TaCuS3 (Pnma), W_{Ta}, 1/8 substitution by DFT (PBEsol) → substitution energy E_sub 1.76 eV
Cd3S2Se (P3m1), (11-20) surface, 6.4 Å film by DFT (PBE) → ⟨d_NN⟩ 2.526 Å, extent of the slab's atomic coordinates along the surface normal 4.757 Å, minimum interatomic distance 2.479 Å